First-principles data

| crystal | symmetry | theory | volume [Å³/atom] |
|---|---|---|---|
| In2Ga6AsPSb6 | Imm2 | HSE06 hybrid DFT | 28.4 |